Calculations on rhombohedral Rh$_2$Ge$_3$Te$_3$ (R-3) with r2SCAN meta-GGA yield a magnetic moment per atom of 0.00 μB per atom.

With HSE06 hybrid DFT, we obtain for cubic Li$_4$(BH$_4$)(NH$_2$)$_3$ (I2$_1$3) a magnetic moment per atom of 0.00 μB per atom.

Calculations on rhombohedral Ti$_3$N (R-3c) with r2SCAN meta-GGA yield a magnetic moment per atom of 0.00 μB per atom.

With r2SCAN meta-GGA, we obtain for Mn2GaO6 (Pnma) a magnetic moment per atom of 0.56 μB per atom.

With r2SCAN meta-GGA, we obtain for ScHf8TiN12 (P-1) a magnetic moment per atom of 0.00 μB per atom.

With r²SCAN+rVV10, we obtain for CoTa2F12·2H2O (P-1) a magnetic moment per atom of 0.00 μB per atom.

Calculations on monoclinic Li$_3$Ga$_3$SiTe$_4$Se$_4$ (P2) with r²SCAN+rVV10 yield a magnetic moment per atom of 0.00 μB per atom.

With r2SCAN meta-GGA, we obtain for Pt50SnBi (R-3) a magnetic moment per atom of 0.00 μB per atom.